First-principles data

monoclinic hafnium dioxide (#14), (Al_{Hf} + Si_{Hf}) complex, charge 0, spin 1/2, about C1 symmetry, nucleus: Hf with 7 O at 2.03 to 2.32 Å, 2.14 Å from the atom with the most spin / r²SCAN on HSE06 geometries (remark: a lower, rearranged state exists; the isotropic part lacks core polarization) / Hf-177 isotropic HFCC -14.3 MHz / axial part (A∥ − A_iso)/2 of the ¹⁷⁷Hf hyperfine tensor -0.29 MHz